Computed values

We ran r²SCAN on Ni2ZnGa2 (P-3m1, #164) and found that its C_abs/V of a small sphere in water (400–700 nm) is 17 μm²/μm³ and its C_abs/V of a small sphere in water (700–1350 nm) is 7.5 μm²/μm³.
When LaMgPd (Pnma, #62) is calculated with r²SCAN, the C_abs/V of a small sphere in water (400–700 nm) is 23 μm²/μm³ and the C_abs/V of a small sphere in water (700–1350 nm) is 6.0 μm²/μm³.
When Y2Zn5Ga3 (P-4m2, #115) is calculated with r²SCAN, the C_abs/V of a small sphere in water (400–700 nm) is 13 μm²/μm³ and the C_abs/V of a small sphere in water (700–1350 nm) is 5.2 μm²/μm³.
When Ca2Au7Zn2 (C2/m, #12) is calculated with r²SCAN, the C_abs/V of a small sphere in water (400–700 nm) is 31 μm²/μm³ and the C_abs/V of a small sphere in water (700–1350 nm) is 3.4 μm²/μm³.
We ran r²SCAN on Zr2Ti2In (I4/mmm, #139) and found that its C_abs/V of a small sphere in water (400–700 nm) is 14 μm²/μm³ and its C_abs/V of a small sphere in water (700–1350 nm) is 4.2 μm²/μm³.
We ran r²SCAN on Ti4NiIr (P4/mmm, #123) and found that its C_abs/V of a small sphere in water (400–700 nm) is 12 μm²/μm³ and its C_abs/V of a small sphere in water (700–1350 nm) is 4.0 μm²/μm³.
When AgAuSn2Te4 (P2/m, #10) is calculated with r²SCAN+rVV10, the C_abs/V of a small sphere in water (400–700 nm) is 8.4 μm²/μm³ and the C_abs/V of a small sphere in water (700–1350 nm) is 5.1 μm²/μm³.
We ran r²SCAN on CaMnCuAs2 (I-4m2, #119) and found that its C_abs/V of a small sphere in water (400–700 nm) is 12 μm²/μm³ and its C_abs/V of a small sphere in water (700–1350 nm) is 10 μm²/μm³.
When V5MoFe4 (P4/mmm) is calculated with r²SCAN, the C_abs/V of a small sphere in water (400–700 nm) is 10 μm²/μm³ and the C_abs/V of a small sphere in water (700–1350 nm) is 5.1 μm²/μm³.
When Cu3Au8Zn2 (Cmmm) is calculated with r²SCAN, the C_abs/V of a small sphere in water (400–700 nm) is 25 μm²/μm³ and the C_abs/V of a small sphere in water (700–1350 nm) is 2.4 μm²/μm³.
When ThAg5 (F-43m) is calculated with r²SCAN, the C_abs/V of a small sphere in water (400–700 nm) is 22 μm²/μm³ and the C_abs/V of a small sphere in water (700–1350 nm) is 4.2 μm²/μm³.
When Ca2Ni7GaP3 (I-4m2, #119) is calculated with r²SCAN, the C_abs/V of a small sphere in water (400–700 nm) is 24 μm²/μm³ and the C_abs/V of a small sphere in water (700–1350 nm) is 6.5 μm²/μm³.
We ran r²SCAN on V3W (P4/mmm, #123) and found that its C_abs/V of a small sphere in water (400–700 nm) is 11 μm²/μm³ and its C_abs/V of a small sphere in water (700–1350 nm) is 5.2 μm²/μm³.
When RhPd2Sn2 (Cmc21, #36) is calculated with r²SCAN, the C_abs/V of a small sphere in water (400–700 nm) is 17 μm²/μm³ and the C_abs/V of a small sphere in water (700–1350 nm) is 5.6 μm²/μm³.
When V6PtSn (Pm-3, #200) is calculated with r²SCAN, the C_abs/V of a small sphere in water (400–700 nm) is 11 μm²/μm³ and the C_abs/V of a small sphere in water (700–1350 nm) is 3.0 μm²/μm³.
We ran r²SCAN+rVV10 on Eu3In2P4 (Pnnm, #58) and found that its C_abs/V of a small sphere in water (400–700 nm) is 5.7 μm²/μm³ and its C_abs/V of a small sphere in water (700–1350 nm) is 5.2 μm²/μm³.